Li3H3I2ClBr3 (Cm), +0.5% biaxial strain in the (001) plane | DFT-r2SCAN | longest distance from Br to its first shell of neighbours: 2.766 Å | strain normal to the (001) plane: -0.235 %